First-principles data

Task: estimate the G0W0+BSE result for monoclinic C₂Cl₄S₂ (P2₁/c, no. 14).
Answer: binding energy of the lowest direct exciton 2.078 eV, energy of the lowest bright exciton 4.316 eV and refractive index at 589 nm with excitons 1.926

Q: What does r2SCAN give for stannite SnCu₂MgS₄?
A: The energy of formation is -0.75 eV/atom.